Task: estimate the DD-PBE0 on HSE06 geometries result for a substitutional Be impurity at the In site (Be<sub>In</sub>) in bixbyite In<sub>2</sub>O<sub>3</sub> (charge +1, spin 1, on the In site with 6 O at a mean 2.19 Å, about C1 symmetry, nucleus: In with 6 O at 2.11 to 2.25 Å, 2.25 Å from the atom with the most spin) (remark: a lower, rearranged state exists).
Answer: quadrupole coupling eQVzz/h of ¹¹⁵In 160 MHz and net spin on the atom (in its Voronoi cell) -0.005 electrons